[PBE0-D3(BJ)/SMD//B3LYP-D4] HF2⁻-mediated In–O bond scission in the In2O3 model cluster InF2(H2O)-OIn(OH)2(H2O) in water, 3 further explicit waters, etchant at 1 mol/L, a path on which the metal first binds the new group (remark: this method missed its lab check; the change with temperature is unreliable; the metal has fewer neighbors than in many solids, so may react far more easily than its film; the metal may hold too few waters; ωB97M-V's barriers on metals are below measured ones; forms with a further bridge, which can be much lower, were left out): log10(k_Eyring/s⁻¹) per bond at 80 °C with 1 mol/L etchant = 6.0
[DLPNO-CCSD(T)/CBS//B3LYP-D4 plus ωB97M-V/SMD solvation] the aqueous cleavage of the Ge-H bond of GeH(SiH3)(OH)-H (a cluster model of SiGe) by HF, 3 further explicit waters, etchant at 1 mol/L, associative path (remark: this method missed its lab check; the change with temperature is unreliable; ωB97M-V's barriers for Ge and SiGe are far above those from measured etch rates): log10(k_Eyring/s⁻¹) per bond at 80 °C with 1 mol/L etchant = -10.4
[r²SCAN-D4/SMD//B3LYP-D4] aqueous oxidation of the Si-H bond of SiH-H on an edge of a ten-atom cage cut from silicon and capped with H, as on a (100) face (a cluster model of silicon) by H2O2, 3 further explicit waters, etchant at 1 mol/L, multistep oxidation (remark: this method missed its lab check; the change with temperature is unreliable): log10(k_Eyring/s⁻¹) per bond at 80 °C with 1 mol/L etchant = -2.6
[ωB97M-V/C-PCM//B3LYP-D4] splitting of the Si–Si bond of the SiGe model cluster SiH2(OH)-Si(SiH3)(GeH3)2 with water as both reactant and solvent, 3 further explicit waters, in pure water, direct path with no adduct (remark: this method missed its lab check; the change with temperature is unreliable): log10 of the reaction rate per bond in 1/s from the Eyring equation for pure water at 80 °C = -1.8, log10 of the reaction rate per bond in 1/s from the Eyring equation for pure water at 160 °C = -0.8